Simulation summary

[HSE06] V_O near the a-ZrO2/a-Al2O3 interface, site in the amorphous ZrO2 film, 3.2 Å off interface 1, CN = 3 (Zr) (remark: one site in one model; a metastable level; the glass itself may hold the carrier; a lower structure may be missing; this method missed its lab check; includes rebonding): ε_vert(+1→+2) − E_VBM(a-ZrO2) = 3.15 eV, relaxation energy after the vertical transition from charge +1 to +2 = 1.30 eV, offset ΔQ of the potential energy minima in the configuration coordinate diagram, +2/+1 = 4.3 amu^½ Å